A neutral O interstitial in CdZnTe2 (P-4m2) (32-atom cell, from the pure elements) was studied in r2SCAN, where its formation energy equals -0.44 eV.

Neutral Oᵢ in trigonal ordered Ge₀.₆₂₅Si₀.₃₇₅ (#156) (supercell size: 48 atoms, chemical potential limit: Si-rich) was studied in MACE-MPA-0 (machine-learned potential), where its formation energy equals -2.09 eV.